At the r²SCAN level, Sr$_{2}$Tc$_{2}$Si$_{2}$C [C2/m, monoclinic] shows a per-atom electron population of the occupied Tc(4d) states of 6.3, a centre of gravity of the occupied Tc 4d states with respect to the Fermi energy of -2.54 eV, a per-atom electron population of the occupied Si(3p) states of 3.2, a centre of gravity of the occupied Si 3p states with respect to the Fermi energy of -2.58 eV, a per-atom electron population of the occupied C(2p) states of 3.2 and a centre of gravity of the occupied C 2p states with respect to the Fermi energy of -3.45 eV.
At the r²SCAN level, the lithium bismuth manganese sulfide Li$_{2}$BiMnS$_{4}$ [P2/m, monoclinic] shows a magnetic moment per atom of 0.50 μ_B/atom.
At the r²SCAN level, SrAg$_{6}$Al$_{4}$ intermetallic [P-6m2, hexagonal] shows a R(450 nm) of 64 %, a R(550 nm) of 66 %, a R(633 nm) of 71 % and a R(650 nm) of 72 %.
At the r²SCAN level, LaIrZn intermetallic [Pnma, orthorhombic] shows an intraband plasma frequency of 2.70 eV, a Fermi velocity v$_{F}$ (rms) of 3.39 ×10⁵ m/s, a figure of merit ρ$_{0λ}$ of 25.1 ×10⁻¹⁶ Ω m², a smallest intraband plasma frequency of 2.15 eV, a maximum Drude plasma frequency of 3.24 eV and a ρ$_{0λ}$ along the best axis of 17.3 ×10⁻¹⁶ Ω m².